Simulation summary

* amorphous indium-zinc oxide (5:1 In:Zn), O atom (neighbours Zn at 2.03 Å (which has 4 O), In at 2.15 Å (6 O), In at 2.15 Å (6 O), In at 2.39 Å (6 O)), quenched, defect-free, sample ID 4: r2SCAN (remark: not checked against measurements; a learned potential made the glass) initial-state ΔBE(O 1s) vs. the O mean in the defect-free film -0.15 eV
* hexagonal titanium in P63/mmc, vacancy-mediated migration of La, substitutional on the Ti site, paired with V_Ti: RPBE on r2SCAN geometries (remark: the same calculation in r2SCAN missed its lab check on differences between solutes) activation energy for diffusion including vacancy formation, thermal equilibrium vacancies 2.23 eV, activation energy of diffusion at a fixed vacancy concentration 0.15 eV
* short-circuited Pd(001)/PbZr0.5Ti0.5O3(001)/Pd(001) capacitor with a tetragonal P4mm film, 16 cation planes thick, ending in (Zr,Ti)O2 below and PbO above, ordered alloy, fcc Pd strained to fit the film, single domain, polarized toward the top interface: r2SCAN+rVV10 (remark: not checked against measurements) zero-field out-of-plane polarisation of the structure at the centre of the film 86.6 μC/cm2, out-of-plane strain ε_33 at the film's midplane (reference: bulk at the same in-plane lattice) 0.3 %, mean bulk cation–anion polar displacement along the out-of-plane direction 0.42 Å
* beta-Si3N4 in P63/m, Mg on Si's site next to Mg on Si's site, charge -2, atom: N with 2 Si at 1.62 to 1.65 Å and 1 Mg at 1.93 Å, 1.9 Å from the defect: PBEsol ΔSCF on r2SCAN geometries (remark: such values missed their lab check) ΔE_B(N 1s) relative to the same site in the perfect lattice -2.46 eV, N 1s core-level binding energy shift relative to the average over N sites in the perfect crystal -2.37 eV
* monoclinic IGZO in P2/m, substitutional Hf impurity at the In site complexed with antisite Zn on the Ga sublattice, Ga and Zn ordered in rows, charge +1, spin 1/2, on the In site with 6 O at a mean 2.19 Å, about Cs symmetry, nucleus: Zn with 4 O at 1.96 to 1.99 Å, part of the defect, 2.64 Å from the atom with the most spin: PBEsol on HSE06 geometries (remark: not a gapped ground state in this method; the isotropic part lacks core polarization) isotropic hyperfine coupling constant of ⁶⁷Zn -7.25 MHz, b(⁶⁷Zn) (hyperfine convention A∥ = a + 2b) 2.24 MHz
* CoCp(CO)2 adsorbed on hydroxylated wurtzite ZnO(0001), with 5.6 bridging OH per nm², molecular adsorption, coverage 0.92 nm⁻²: ωB97M-V//r2SCAN+rVV10 (remark: not checked against measurements; the slab has an unscreened polarization field; a bond of the surface opens) E_ads (negative for stable adsorption) -1.56 eV
* a 4-atom Rh cluster on bare hexagonal La2O3(0001), lowest form found, unreacted with the surface: PBEsol (remark: the same calculation in r2SCAN+rVV10 missed its lab check) E_b/n relative to isolated adatoms (positive = attractive) 1.25 eV, ΔE for detaching one adatom to infinite separation on the surface 2.45 eV, excess energy per atom relative to the bulk metal 2.32 eV, E_bind per atom, free-atom reference (positive = stable) 4.35 eV, energy required to break up into separate 2- and 2-atom clusters on the surface 3.07 eV
* amorphous indium-gallium oxide (1:5 In:Ga), O atom (bonded to 3 Ga; 2.93 Å from the defect) at an O vacancy (charge 0; the missing O was bonded to 3 Ga; nearest metals Ga at 1.5 Å, Ga at 2.0 Å, Ga at 2.1 Å, In at 3.5 Å and Ga at 3.7 Å): r2SCAN (remark: such values missed their lab check; a learned potential made the glass) oxygen-17 quadrupolar coupling C_Q 4.57 MHz, asymmetry parameter η of the electric field gradient tensor 0.69
* cubic ordered Mg0.125Zn0.875Se in F-43m, substitutional Bi impurity at the Mg site, ordered phase of the alloy: HSE06 photoluminescence linewidth at 300 K for recombination of a valence-band hole with the defect in charge state 0 0.43 eV
* the reaction Mo((CH3)3CN)2Cl2* + Al* → Mo((CH3)3CN)2Cl* + AlCl* on Mo(110) precovered with 14.3 Al per nm², 1.75 nm² cell: r2SCAN+rVV10//rev-vdW-DF2 (remark: the same calculation in rev-vdW-DF2 missed its lab check on clean surfaces' barriers; the clean surface was searched harder than the layer; the clean surface's cell may differ in width; the clean surface's value is doubtful) transition-state destabilization relative to the clean surface, both energies referenced to the gas (positive = less stable) 3.57 eV
* EtSH adsorbed on Si(111), with one F on each top Si atom, coverage 0.87 per nm², intact: r2SCAN+rVV10 (remark: not checked against measurements; an idealized termination) E_ads (negative for stable adsorption) -0.33 eV
* tungstenite (tungsten disulfide) in P63/mmc, substitutional Mo impurity at the W site complexed with a missing S atom, 2H polytype, at the measured lattice, charge 0, atom: Mo with 5 S at 2.37 to 2.40 Å and 2 W at 3.03 Å, part of the defect: PBEsol ΔSCF on r2SCAN geometries (remark: such values missed their lab check, which had only other elements) Mo 3d BE shift referenced to the molybdenum-on-tungsten defect with charge 0 -0.10 eV
* Si0.5Ge0.5(100)-(2×1), with one H on each dimer atom, etch step (*GeH)(*Si)2Si(OH) + H2O(g) → (*Si)2Si(OH)2 + *GeH2 (H2O breaking the Si-Ge dimer bond), at the Si that starts bonded to O at 1.66, Si at 2.35, Si at 2.36 and Ge at 2.47 Å, whose 2.47 Å bond breaks, 1.22 nm² cell: rev-vdW-DF2//r2SCAN+rVV10 (remark: r2SCAN+rVV10 missed its lab check on barriers; one random arrangement of the alloy) activation energy E_a with respect to the adsorbed reactant state 1.12 eV
* the first intermediate in the aqueous cleavage of the Si-Si bond of SiH(OSiH3)2-SiH3 (a cluster model of silicon's native oxide) by NH2O⁻, 3 further explicit waters, etchant at 1 mol/L, associative path; at this point: adduct: B3LYP-D4/C-PCM distance between the central Si and the leaving Si 2.357 Å
* bare Ta(110), C atom (in CO; bonded to O, and to 4 Ta of the surface) of the adsorbed product of the step Mo(CO)6 → Mo(CO)5* + CO*, coverage 0.81 per nm²: r2SCAN+rVV10 (remark: the product may have lower forms) r(C-O) 1.36 Å, shortest adsorbate–surface C–Ta distance 2.03 Å, length of the longest bond from carbon to surface tantalum 2.45 Å, height above the topmost non-hydrogen atom of the adsorbate-free surface 1.1 Å
* (2×1) phase of Br-covered Si(001), neutral Te atom on Si's site, 2.36 nm² supercell: RPBE//r2SCAN+rVV10 (remark: r2SCAN+rVV10 missed its lab check) 9th-layer-to-top-layer segregation energy with that site's Br lost as gas-phase ½ Br2, negative meaning favourable -0.83 eV
* ScAl in Pm-3m, Co on Al's site, rich limits set by the pure elements or spontaneous vacancies, ignoring other compounds: RPBE on r2SCAN geometries (remark: not checked against measurements) dissolution energy of Co from bulk Co (Sc-rich) -0.73 eV, dissolution energy of Co from bulk Co (Al-rich) 0.14 eV
* initially clean Ge(100)-p(2×2) with buckled dimers after adsorption of 3.1 I atoms per nm², 1.28 nm² supercell: rev-vdW-DF2//r2SCAN+rVV10 (remark: r2SCAN+rVV10 missed its lab check on level shifts) vacuum potential energy step change from the unmodified surface, relative to the deep-slab potential 0.55 eV
* the reactant complex of the gas-phase abstraction Ru(MeCp)2 + H → Ru(cyclo[C(CH2)CHCHCHCH])(MeCp) + H2, doublet: ωB97X-D3(BJ) entropy relative to the separated reactants at 298 K and 1 bar -54.3 J/(mol K), q_Hirshfeld (first reactant fragment) -0.02 e, net unpaired spin population on the atoms from the first reactant 0.04
* cubic titanium nitride in Fm-3m, W randomly substituted for Ti, Ti-site fraction 6%, overall site fraction 2.9/100: PBEsol electronic density of states at the Fermi energy, N(E_F) 0.40 states/(eV atom)
* Ta(NH2)I3* → Ta(NH)I3* + H* on the N-terminated ε-TaN(10-11) surface: rev-vdW-DF2 (remark: this method puts whole depositions too far uphill; a pose with a barely broken bond is lower) surface reaction energy ΔE, each adsorbate in its own cell -0.04 eV
* bilayer of GaSe-type GaInS2 (S-Ga-In-S from the bottom) on ZrS2 in AbC CaaC stacking, bottom-up stacking notation, uppercase anions, strained into a commensurate 1×1 cell: r2SCAN+rVV10 (remark: not checked against measurements) energy relative to AbC AbbA stacking 74.65 meV per unit cell, interlayer separation measured between the facing planes of atoms 3.687 Å, electrostatic potential offset between vacuum plateaus (top minus bottom) -306.8 mV
* cubic zinc telluride (110) surface in F-43m, Zn site 0.73 Å under the highest surface atom, optimized 1×1 slab, 19.5 Å thick, cut between layers with spacing d = 2.16 Å, Zn + Te termination at both top and bottom: r2SCAN out-of-plane displacement Δz from the bulk site (positive outward) -0.53 Å, lateral displacement relative to the bulk-terminated position 0.44 Å, partial charge from Bader analysis 0.56 e, shortest zinc-tellurium distance 2.585 Å
* ScCl3 surface species on ScSi(010) with Sc and Si in the topmost layer (axis lengths c < a < b): r2SCAN+rVV10//rev-vdW-DF2 (remark: the same calculation in rev-vdW-DF2 missed its lab check on binding energies) harmonic-oscillator adsorption free energy at 10 Pa, 200 °C -2.85 eV, harmonic-oscillator adsorption free energy at 10 Pa, 300 °C -2.58 eV, harmonic-oscillator adsorption free energy at 10 Pa, 400 °C -2.31 eV
* α-quartz silica, substitutional Ga impurity at the Si site complexed with a substitutional S impurity at the O site, ground-state structure at each charge state q: HSE06 (remark: not checked against measurements) relaxation volume in charge state 0 23.3 Å^3
* the reaction SiH3I* → SiH2I* + H* on Si-terminated HfSi(210) (axes b < c < a): RPBE//rev-vdW-DF2 (remark: not checked against measurements) surface reaction energy ΔE, each adsorbate in its own cell 0.07 eV
* CH3C(CH2)NH2 adsorbed on Ni/Si-terminated NiSi(010) (axes b < a < c): detailed balance with unit sticking on r2SCAN+rVV10//rev-vdW-DF2 (remark: the same calculation in rev-vdW-DF2 missed its lab check on binding energies) log10 of the desorption rate constant in s⁻¹ at 200 °C -10.0, log10 of the desorption rate constant in s⁻¹ at 300 °C -4.9, log10 of the desorption rate constant in s⁻¹ at 400 °C -1.3
* pre-reaction complex of the gas-phase protolysis Al(C2H5)2(CH3O) + CH3OH → Al(C2H5)(CH3O)2 + C2H6, multiplicity: singlet: PW6B95-D3(BJ)//ωB97X-D3(BJ) (remark: not checked against measurements) enthalpy at 298 K with respect to the infinitely separated reactants -81.1 kJ mol⁻¹
* one B atom on free-standing monolayer 1H-WSe2 lacking two Se atoms, one from each face and as near each other as possible, where the atom lands: rev-vdW-DF2 on r2SCAN+rVV10 geometries (remark: bonds of the sheet break open) total magnetic moment μ_tot (spin contribution) 1 μ_B
* Rh in Fm-3m, step along [1-12] on the (110) surface, unreconstructed, one layer high, from the vicinal (11 9 -1) surface with terraces 10.9 Å wide, for the Rh atom with 10 neighbours within 3.20 Å: PBEsol outward displacement from the bulk position normal to the vicinal surface 0.00 Å, mean bond strain with respect to the bulk crystal -0.6 %, ε_d − E_F (occupied states only) -2.77 eV
* amorphous In-Ga-Zn-O (In:Ga:Zn = 3:1:2), In atom (bonded to 6 O; 3.81 Å from the defect) at an O vacancy (charge +2; the missing O was bonded to 2 In, 1 Ga and 1 Zn; nearest metals In at 2.0 Å, Ga at 2.1 Å, In at 2.6 Å, Zn at 2.8 Å and Zn at 3.2 Å): LAK on r2SCAN geometries (remark: such values missed their lab check, which had only other elements; a learned potential made the glass; includes a lasting rearrangement of the glass; the sign means little, as η is near 1) indium-115 quadrupolar coupling C_Q 159 MHz
* tetragonal zirconium trialuminide in I4/mmm, isolated [100] nanowire with a diameter of 0.81 nm, made, D0_23, 12-atom axial repeat (Al9Zr3), T = 300 K, axial transport: RPBE on rescaled r2SCAN geometries (remark: not checked against measurements; functionals differ widely on its moments; its moments gain little, and may vanish with more k-points) ballistic conductance at E − E_F = -0.2 eV 5.77 G₀, ballistic conductance at E − E_F = -0.1 eV 4.95 G₀, ballistic conductance at E − E_F = +0.1 eV 3.80 G₀, ballistic conductance at E − E_F = +0.2 eV 1.62 G₀